orthorhombic SrCaGe (space group #62), temperature: 900, doping: 20 by scattering in proportion to the density of states in r²SCAN with spin-orbit coupling → Seebeck coefficient α with DOS-proportional scattering at an n-type carrier density of 10²⁰ cm⁻³ and 900 K -84 uV/K, thermoelectric power for 10²⁰ holes/cm³ at 900 K in the DOS scattering model 257 uV/K